Calculated properties

transition-state theory on optB88-vdW//r²SCAN+rVV10 predicts that the reaction O-[C4H12NSi]* + Hf(NMe2)4 → O-Hf(NMe2)3* + [C4H12NSi]NMe2 (Hf(NMe2)4 = tetrakis(dimethylamido)hafnium) at a full inhibitor layer of bis(dimethylamino)dimethylsilane (bound by SiMe2(NMe2)2 + H* → SiC4H12N* + C2H7N; 2.1 per nm²), less one molecule per cell, on OH-terminated amorphous SiO2 (4.1 OH nm⁻²) (1.45 nm² cell, gas at 10 Pa) (remark: not checked against measurements; one patch of a glass that a learned potential made; the reference layer relaxed to a lower form; the slab has a lower form; with estimated vibrations) has a log10 of the surface reaction rate constant relative to the adsorbed state, k in s⁻¹, T = 250 °C of -5.9.